Simulation summary

Within harmonic transition-state theory on optB88-vdW//rev-vdW-DF2, the reaction Ru(dmbd)(CO)3* + O* → Ru(CO)3* + CH3C(CH2)C(CH2)(CH3)O* on Ru(0001) precovered with 7.5 O per nm² (1.59 nm² cell, dmbd: 2,3-dimethylbutadiene) (remark: the same calculation in rev-vdW-DF2 missed its lab check on clean surfaces' barriers; an adsorbed state may be short-lived; the barrier may be too high, as the path starts above the reactants' lowest state; only an estimate, as no saddle converged; may be too fast, as any rise to the separated fragments isn't counted) is found to have a lg(kf/s⁻¹) at 200 °C, site-normalised, unit coverages of -14.6, a lg(kf/s⁻¹) at 300 °C, site-normalised, unit coverages of -9.6 and a lg(kf/s⁻¹) at 400 °C, site-normalised, unit coverages of -6.2.